Calculated properties

Crystal & Symmetry & Case & Theory & Result \\
\hline
MnPdN2 & I-42d & -3.6% strain along [100], no Poisson relaxation & DFT (r2SCAN) & calculated band gap Eg 0.00 eV \\
C12H4Br4O2 & P2_1/c & pressurized to 6 GPa & rVV10 & min. optical phonon freq. at Γ (imag. as negative) 51.86 cm-1 \\
MgAgCd2Te4 & Ama2 & - & DFT-PBEsol & DOS within ~0.4 eV of EF 0.447 states/eV per atom; modulus of rigidity (Hill average) 8.91 GPa; aggregate Young's modulus Y (VRH) 24.95 GPa; Poisson's ratio νH in the Hill approximation 0.400; longitudinal sound speed in the polycrystalline material 3.119 km/s; transverse sound velocity vt of the polycrystalline aggregate 1.276 km/s \\
Y6CoBiSb & P-6 & ε_biax = +1% in the (10-10) plane & PET-MAD-S 1.6 (machine-learned potential) & strain energy Es 0.713 meV/atom; ⟨σ∥⟩ (tension positive) 0.622 GPa \\